First-principles data

Crystal & Symmetry & System & Functional & Volume [Å^3/atom] \\
\hline
Fe$_4$Ti$_2$O$_9$ & #2 & - & r2SCAN+U & 10.5 \\
ordered Sn$_{0.9375}$Ge$_{0.0625}$O$_2$ & #69 & - & B3LYP & 12.2 \\
Ca$_2$GdO$_3$ & #71 & - & r2SCAN+rVV10 & 13.8 \\
TaAu$_8$ & #71 & no spin & r2SCAN & 17.5 \\
Y$_2$Ni$_4$GaGe$_3$ & #99 & - & r2SCAN+rVV10 & 15.8 \\
Mg$_2$ScSbO$_6$ & #146 & - & HSE06 & 10.9 \\
KFeAs2O7 & P-1 & - & r2SCAN+rVV10 & 13.9 \\
Hf$_5$TaGe$_4$ & #83 & - & r2SCAN & 18.3 \\
VFe$_{15}$P$_{64}$ & #5 & - & r2SCAN & 14.2 \\
ordered Hf$_{0.125}$Ti$_{0.875}$N & #225 & - & r2SCAN & 9.8 \\
Y$_2$AuSn & #38 & - & r2SCAN & 26.0 \\
NdB & #166 & - & r2SCAN+D4 & 19.0 \\